Computed values

[r²SCAN+rVV10] gold(111) bonded to molybdenum trioxide (100) (remark: this method failed a lab check: a work of adhesion's change between two substrates): ideal work of separation (W_sep) = 0.40 J/m^2, adhesion energy W_ad (capped at twice the metal's surface energy) = 0.40 J/m^2, wetting angle θ = 132 °
[r²SCAN+rVV10] cobalt distannide (110)/PrCd(100): separation work = 2.73 J/m^2, shortest distance across the interface = 2.91 Å, CPD = 1.58 eV
[r²SCAN+rVV10] lead fluoride (111)/dysprosium chloride (010): separation work = 0.56 J/m^2, shortest distance across the interface = 2.11 Å, interface dipole = -0.75 eV
[r²SCAN+rVV10] Pm-3m MgAg(110) on Pm-3m SrTiO3(110) (remark: this method failed a lab check: work of separation): separation work = 1.41 J/m^2
[r²SCAN+rVV10] P212121 Ag2SiO3(001) on Fm-3m Mg2Sn(110): separation work = 2.35 J/m^2, shortest distance across the interface = 2.00 Å, interface dipole = 0.33 eV
[r²SCAN+rVV10] HoNiSb(110)/praseodymium scandate (100): separation work = 1.27 J/m^2, shortest distance across the interface = 2.04 Å, interface dipole = 0.46 eV
[r²SCAN+rVV10] zinc diphosphide (001)/tetragonal hafnium oxide (001): separation work = 0.91 J/m^2, shortest distance across the interface = 2.05 Å, interface dipole = -0.46 eV
[r²SCAN+rVV10] potassium cuprate(III) (110)/zinc germanium nitride (100): separation work = 1.15 J/m^2, shortest distance across the interface = 1.90 Å, interface dipole = -3.28 eV